Simulation summary

| Crystal | Symmetry | Case | Theory | Remark | Result |
|---|---|---|---|---|---|
| Ru(CH2CHCCH2)(PhEt) adsorbed on Ru(10-15) | - | PhEt: ethylbenzene | rev-vdW-DF2 | this method missed its lab check; some starts fell apart, so it may be short-lived | formation energy referenced to solid Ru and gas-phase CH4 and H2 7.76 eV |
| Ti(C2H5)F3 on Al-terminated Al3Ti(110) | - | - | RPBE//rev-vdW-DF2 | the same calculation in rev-vdW-DF2 missed its lab check | formation energy taking Ti(s), CH4(g), HF(g) and H2(g) as the reference states -3.61 eV |
| CHCHCH on Hf/N-terminated HfN(100) | - | - | RPBE//rev-vdW-DF2 | the same calculation in rev-vdW-DF2 missed its lab check; the program warned about an electronic state | reaction energy of formation from gaseous CH4 and gaseous H2 4.08 eV |
| oxygen interstitial defect in amorphous In-Ga-Zn oxide of metal composition In:Ga:Zn = 10:1:1 | - | average over sites, Fermi energy at the conduction band bottom, with respect to ½O2 | HSE06 hybrid DFT | a learned potential made the glass; not checked against measurements, and a related check on crystals missed | formation energy of the defect in the 0 charge state 0.92 eV; formation energy of the defect in the -2 charge state -0.22 eV |
| atomic N on the mixed Co/Si-terminated CoSi2(110) surface | - | - | optB88-vdW//rev-vdW-DF2 | the same calculation in rev-vdW-DF2 missed its lab check | reaction energy of formation from gaseous NH3 and gaseous H2 0.36 eV |
| cyclo[C(CH2CH3)CH2CH2CHCH] adsorbed on Ir(111) | - | - | optB88-vdW//rev-vdW-DF2 | the same calculation in rev-vdW-DF2 missed its lab check | reaction energy of formation from gaseous CH4 and gaseous H2 4.65 eV |
| CH3C(O)2CHC(CH3)O/Mo(321) | - | - | r²SCAN+rVV10//rev-vdW-DF2 | the same calculation in rev-vdW-DF2 missed its lab check; some starts fell apart, so it may be short-lived | formation energy w.r.t. CH4(g) + H2O(g) + H2(g) 1.65 eV |
| NTa | P-6m2, #187 | neutral vacant Ta site, element-rich limits at μ_i = μ_i(pure element) or where a vacancy formation energy reaches zero, other compounds neglected | RPBE on r²SCAN geometries | not checked against measurements | formation energy in the Ta-rich limit 3.01 eV; formation energy in the N-rich limit 1.12 eV |
| F_O in amorphous In-Ga oxide (In:Ga = 3:1) | - | on O site, pre-defect bond distances 1.85 Å to Ga and 2.17/2.31/2.32 Å to In, E_C − E_F = 0, w.r.t. ½F2 and ½O2 | HSE06 (relaxed in HSE06) | a learned potential made the glass; not checked against measurements; one site in one model; includes a lasting rearrangement of the glass | formation energy of the defect in the -1 charge state 2.47 eV |
| MoO(HCl)(NH2)Cl bound to the (001) face of β-Mo2N terminated by both molybdenum and nitrogen | - | - | r²SCAN+rVV10//rev-vdW-DF2 | the same calculation in rev-vdW-DF2 missed its lab check; some starts fell apart, so it may be short-lived | E_form (ref. Mo(s), HCl(g), NH3(g), H2O(g), H2(g)) -4.05 eV |
| AlCl2 on Al/Rh-terminated RhAl(110) | - | - | r²SCAN+rVV10//rev-vdW-DF2 | the same calculation in rev-vdW-DF2 missed its lab check | formation energy referenced to solid Al and gas-phase HCl and H2 -4.02 eV |
| CHCHCHCCH on Al-terminated RuAl(100) | - | - | optB88-vdW//rev-vdW-DF2 | the same calculation in rev-vdW-DF2 missed its lab check | reaction energy of formation from gaseous CH4 and gaseous H2 5.96 eV |
| CH3CHCH on Ni/Si-terminated NiSi(111) | - | - | rev-vdW-DF2 | this method missed its lab check | reaction energy of formation from gaseous CH4 and gaseous H2 1.41 eV |
| one added water molecule (whole or as two hydroxyls) in amorphous In-Ga-Zn oxide (In:Ga:Zn = 1:2:1) | - | at a site beside a void where it rests at charge 0 as two hydroxyls, with O bonded to Ga at 1.94 Å, Zn at 2.23 Å, In at 2.29 Å, and O bonded to Ga at 2.10 Å, Ga at 2.13 Å, Zn at 2.44 Å, Fermi level at the conduction band minimum, against water vapour | HSE06 hybrid DFT | a learned potential made the glass; not checked against measurements, and a related check on crystals missed; without dispersion; one site in one model | formation energy of the defect in the 0 charge state -0.31 eV |
| interstitially incorporated O2 molecule in amorphous indium-zinc oxide (In:Zn molar ratio of 5:1) | - | at a site beside a void where it rests at charge 0 as a triplet O2 molecule, with O bonded to In at 2.37 Å, In at 2.44 Å, and O bonded to no metal, Fermi level at the conduction band minimum, against O2 gas | HSE06 (relaxed in HSE06) | a learned potential made the glass; not checked against measurements, and a related check on crystals missed; without dispersion; one site in one model; includes a lasting rearrangement of the glass | formation energy of the defect in the -1 charge state 0.76 eV |
| F_i in a melt-quenched a-InGaZnO4 model, dT/dt = -3 K/ps during the quench | - | site where it relaxes to a fluoride ion in the -1 charge state, F coordinated to Ga (2.07 Å) and In (2.12 Å), Fermi level at the CBM, relative to ½F2 | HSE06 hybrid DFT | a learned potential made the glass; not checked against measurements; one site in one model | formation energy of the defect in the -1 charge state -3.08 eV |